According to HSE06, a neutral sulfur antisite on the magnesium site in orthorhombic MgTa2S4 [Imm2, no. 44] (supercell size: 35 atoms) has a calculated widest gap near the Fermi level of 0.931 eV and a calculated gap between filled and empty levels of 0.000 eV.
According to AM05, a neutral gold-site vacancy (10-fold site) in tetragonal Au6Cu [P4/mmm, no. 123] (28-atom supercell, Cu-rich conditions) (remark: doubtful: it includes the strain energy of another functional's geometry) has a defect formation energy of 1.53 eV.
According to LDA, rhombohedral PdPt3Se8 [R-3, no. 148] (remark: doubtful: differences from other cells or methods may come from unequal k-meshes, smearings or other settings) has a bulk modulus of 132 GPa.
According to PET-OMat-S (machine-learned potential), orthorhombic VCuAu [Ama2, no. 40] (remark: doubtful) has an energy of mixing from VAu2 and VCu2 in the Cmcm structure of -14.76 meV/atom.
At the HISS level, tetragonal Ag2WSe4 [I-42m, no. 121] shows a calculated band gap of 1.85 eV.
According to r²SCAN, an indium substitutional on boron (3-fold site) in α-LaB3O6 (1-in-12 replacement) (remark: doubtful: the cell isn't fully relaxed) has a calculated widest gap near the Fermi level of 4.694 eV and a calculated gap between filled and empty levels of 4.694 eV.
At the LDA level, an atomically thin sheet of monoclinic RuSe2 [C2/m, no. 12] (3L) shows an electron affinity of 4.56 eV.
At the OFR2 level, an atomically thin sheet of rhombohedral CaS2O6 [R3, no. 146] (2L) shows an electron affinity of 2.24 eV.